First-principles data

According to r2SCAN meta-GGA, CrCo2Ir (Ama2) has a size of the spin moment per chromium atom with spin-orbit interaction included of 2.65 μB, a size of the spin moment per cobalt atom with spin-orbit interaction included of 1.78 μB, a size of the spin moment per iridium atom with spin-orbit interaction included of 0.47 μB and a total ms (with SOC) of 0.97 μB per formula unit.

According to r2SCAN meta-GGA, CuCrHfSe4 (Imma, orthorhombic) has a size of the spin moment per chromium atom with spin-orbit interaction included of 2.95 μB.